Compound	Symmetry	Case	Theory	Remark	Result
InGaZnO4	P2/m	Al on Ga's site next to interstitial O, Ga and Zn ordered in rows, charge +1, spin 1/2, about Cs symmetry, nucleus: O with 1 O at 1.31 Å and 2 In at 2.27 Å, part of the defect, 1.31 Å from the atom with the most spin	HSE06	-	isotropic ¹⁷O hyperfine constant A_iso -34.4 MHz; ¹⁷O dipolar hyperfine coupling T (A∥ = a_iso + 2T) -77.1 MHz; nuclear quadrupole coupling constant of ¹⁷O 16.0 MHz; EFG asymmetry parameter η 0.75; atomic spin population (Voronoi partitioning) 0.426 electrons; local s-channel spin population (PAW-sphere projection) 0.007 electrons
non-crystalline In-Zn oxide of metal composition In:Zn = 1:2	-	O atom (neighbours Zn at 1.88 Å (which has 3 O), Zn at 2.01 Å (5 O), Zn at 2.12 Å (4 O), In at 2.16 Å (5 O); 2.63 Å from the defect) at interstitial H (charge 0; as H on metal; nearest metals Zn at 1.7 Å, In at 2.2 Å, Zn at 2.3 Å, Zn at 2.7 Å and In at 3.2 Å)	r²SCAN	a learned potential made the glass; the structure isn't a minimum in HSE06; this form is never the stable one in HSE06	contact hyperfine parameter for O-17 -13.9 MHz; smallest-magnitude principal value of the ¹⁷O hyperfine tensor 6.4 MHz; intermediate-magnitude principal component of the oxygen-17 hyperfine interaction 6.8 MHz; largest-magnitude principal value of the ¹⁷O hyperfine tensor -54.7 MHz
bare β-Si3N4(0001)	-	reaction GaMe3 → GaMe2* + Me* (dissociative adsorption), simulation box cross-sectional area: 1.50 nm2	r2SCAN+rVV10	-	zero-point correction to the reaction energy (from the separated reactants to the product) 0.10 eV
Ta(NMe2)5 adsorbed on α-cristobalite SiO2(101) with 2.4 OSiMe3 and 2.4 OH per nm²	-	coverage 0.61 × 10¹⁴ cm⁻², molecular state	r2SCAN+rVV10	not checked against measurements; one of several forms of this termination	adsorption energy, negative when adsorption is favourable -0.68 eV
anatase TiO2	-	F_O–H_i, charge +2, C1 but nearly Cs symmetry, atom: the defect's H, with 1 O as neighbours	r²SCAN	the defect's name may not fit its relaxed structure	H···O distance to the nearest acceptor that the O–H bond points toward 2.13 Å; donor–acceptor distance d(O···O) for the closest acceptor faced by O–H 2.61 Å; O-H···O angle to the nearest acceptor that the O-H bond points toward 108 deg
CsHg2	Imma	r2SCAN structure, axes a < b < c	r²SCAN	-	ballistic conductance per unit area across the (111) plane 0.270 ×10¹⁵ S/m²
surface formed when 3.4 Cl atoms per nm² are added to clean Si(100) with p(2×2) dimer buckling	-	recoil ejection of Cl from the surface, Cl knocked outward at 0° to the surface normal, no atom higher, 1 Cl-Si bond to the substrate, 1.18 nm² supercell at 0 K	RPBE on r2SCAN geometries	the same calculation in r2SCAN missed its lab check on differences between elements' cohesive energies	energy cost of removing a neutral chlorine atom with all atomic positions fixed 3.82 eV
free-standing (110) slab of tetragonal (P42/nmc) ZrO2 with 6 cation layers	-	-3% biaxially strained bare slab, indexed to a 3.6 × 3.6 × 5.2 Å cell	r2SCAN+rVV10	not checked against measurements; it may have no barrier to the lower form; only metastable	eff. coordination no., cation layer 1 from the surface, avg. of both faces 4.9; eff. coordination no., cation layer 2 from the surface, avg. of both faces 6.6; eff. coordination no., cation layer 3 from the surface, avg. of both faces 7.1